Computed values

CaTiCl₆ in R-3m by WC (remark: doubtful: it relaxed to a cell whose proportions differ from the given one's by over 8%; without LO-TO splitting) => top zone-centre optical mode 371 cm^-1